Simulation summary

MoVSi<sub>2</sub> (space group Pmmm) by GGA-PBE -> formation energy -0.17 eV/atom
SnPbCsF<sub>5</sub> (space group Fmmm) by GGA-PBE -> formation energy -2.38 eV/atom
Ca<sub>2</sub>SbTaO<sub>6</sub> (space group I4/m) by r²SCAN (remark: doubtful: it includes the strain energy of another functional's geometry) -> formation energy -2.63 eV/atom
Sn<sub>2</sub>SrCaO<sub>6</sub> (space group P4/mmm) by GGA-PBEsol -> formation energy -2.25 eV/atom
pilsenite (Bi<sub>4</sub>Te<sub>3</sub>) by LDA (remark: doubtful: it includes the strain energy of another functional's geometry) -> formation energy -0.15 eV/atom
Cu<sub>2</sub>MgO<sub>3</sub> (space group Cmc2<sub>1</sub>) by AM05 (remark: doubtful) -> formation energy -1.11 eV/atom
SnGeSe<sub>4</sub>, freestanding sheet by r²SCAN (remark: doubtful: it includes the strain energy of another functional's geometry) -> formation energy -0.26 eV/atom
CaIrO3-type gallia by MACE-MPA-0 (machine-learned potential) -> formation energy -1.75 eV/atom [experiment: Ga2O3 (β, monoclinic, C2/m): formation enthalpy = -1089.1 kJ/mol]
ZnB4Ge (space group Pmmm) by MACE-MPA-0 (machine-learned potential) -> formation energy 0.45 eV/atom
NbZrHf<sub>2</sub>Se<sub>8</sub> (space group P-4m2) by MACE-MPA-0 (machine-learned potential) -> formation energy -0.86 eV/atom
AlAg<sub>3</sub> (space group Fm-3m) by GGA-PBE -> formation energy -0.04 eV/atom
Ta3WVC5 (space group Imm2) by PET-MAD-S 1.6 (machine-learned potential) -> formation energy -0.51 eV/atom
Mn<sub>3</sub>Ge (space group Pm-3m) by AM05 (remark: doubtful: it includes the strain energy of another functional's geometry) -> formation energy -0.02 eV/atom
ReFeS<sub>4</sub> (space group P2/m) by GGA-PBEsol -> formation energy -0.53 eV/atom
In2GaSb3 (space group P3m1) by GGA-PBEsol (remark: doubtful: it includes the strain energy of another functional's geometry) -> formation energy -0.07 eV/atom
PbHfSi<sub>4</sub>N<sub>8</sub> (space group Pm) by PET-OMAD-S (machine-learned potential) -> formation energy -0.77 eV/atom
Si<sub>5</sub>GeP<sub>8</sub> (space group Cc) by GGA-PBEsol (remark: doubtful: it includes the strain energy of another functional's geometry) -> formation energy 0.01 eV/atom
BaSrZrPbO6 (space group F-43m) by MACE-MPA-0 (machine-learned potential) -> formation energy -2.59 eV/atom
Hg<sub>3</sub>SeTe<sub>2</sub> (space group Imm2) by PET-MAD-S 1.6 (machine-learned potential) -> formation energy -0.22 eV/atom
SnAl<sub>2</sub>PbO<sub>6</sub> (space group P-3m1) by GGA-PBE -> formation energy -1.94 eV/atom
Ge<sub>2</sub>Si<sub>3</sub>C<sub>3</sub>Sn<sub>2</sub> (space group R3m) by GGA-PBEsol (remark: doubtful: it includes the strain energy of another functional's geometry) -> formation energy 0.35 eV/atom
TiW<sub>2</sub>HfO<sub>8</sub> (space group P2/m) by GGA-PBEsol -> formation energy -2.52 eV/atom
SiGeO4 (space group I-4m2) by MACE-MPA-0 (machine-learned potential) -> formation energy -2.20 eV/atom
ScAlN2 (space group Pna21) by GGA-PBE -> formation energy -1.52 eV/atom
β-germanium(IV) nitride by MACE-MPA-0 (machine-learned potential) -> formation energy -0.11 eV/atom [experiment: Ge3N4 (phase not stated): formation enthalpy = -15.7 kcal/mol (298 K)]
Ge2V2Te5 (space group P-3m1), P-3m1 order with 43% unlike pairs by r2SCAN+rVV10 (remark: doubtful: it includes the strain energy of another functional's geometry) -> formation energy -0.23 eV/atom
low-temperature monoclinic bismuth(III) phosphate by PBE+D4 -> formation energy -1.88 eV/atom [experiment: formation enthalpy = -1173 kJ/mol (monoclinic)]
RuVSi (space group F-43m) by MACE-MPA-0 (machine-learned potential) -> formation energy -0.36 eV/atom
NiPdPtMn (space group Pmmm) by RPBE (remark: doubtful: it includes the strain energy of another functional's geometry) -> formation energy -0.21 eV/atom
AlInSb<sub>2</sub> (space group R-3m) by GGA-PBEsol -> formation energy 0.01 eV/atom
Ca<sub>3</sub>GeSe<sub>4</sub> (space group Pmmm) by r²SCAN -> formation energy -1.74 eV/atom
GeBi<sub>2</sub>Sb<sub>2</sub>Te<sub>7</sub> (space group P3m1) by rev-vdW-DF2 -> formation energy -0.16 eV/atom